non-crystalline InGaZnO₄ formed by cooling at 3 kelvin per picosecond, O atom (bonded to 1 In, 1 Ga and 1 Zn; 3.03 Å from the defect) at interstitial H (charge -1; as H on metal; nearest metals Ga at 1.6 Å, Zn at 2.0 Å, Ga at 2.7 Å, Ga at 2.8 Å and Zn at 3.0 Å); r2SCAN (remark: such values missed their lab check; a learned potential made the glass; usually not the lowest form at this charge); ¹⁷O QCC (C_Q) 4.49 MHz; η (EFG) 0.67